First-principles data

| Crystal | Space group | Functional | Heat of formation [eV/atom] |
|---|---|---|---|
| zinc-blende chromium monotelluride | - | r²SCAN | -0.21 |
| Cd$_3$GaCr$_8$AsS$_{15}$ | Pm | r²SCAN | -0.96 |